Simulation summary

* MgZnO2 (P3m1): PBE lowest q = 0 optical phonon frequency ν_opt (minus sign if imaginary) 129.2 cm⁻¹